Calculated properties

Crystal, System, Theory, Remark, Initial-state adsorption energy E_ads (negative values indicate binding) [eV], ΔE_r from isolated reactants to desorbed products [eV], "Energy of reaction from the isolated reactants to the adsorbed products, without desorption [eV]", ΔE_des of the gaseous product [eV]
dimer-reconstructed Si(100)-(2×1) surface with each dimer atom capped by one Cl, "etch step (*Si)2(*SiCl)Si• + C2F6(g) → (*Si)2(*SiCl)SiF + CF3(CF2)(g) (the dangling bond taking F from C2F6), 1.18 nm² cell", rev-vdW-DF2//r²SCAN+rVV10, not checked against measurements, -0.20, -0.37, -0.58, 0.21